## Mn₃B₂ (P4/mbm, tetragonal)
r2SCAN meta-GGA results
shear modulus: 173 GPa
Young's modulus: 421 GPa
Poisson ratio: 0.22
density: 7.00 g/cm³
hydrostatic bulk modulus: 247 GPa
universal anisotropy index: 0.31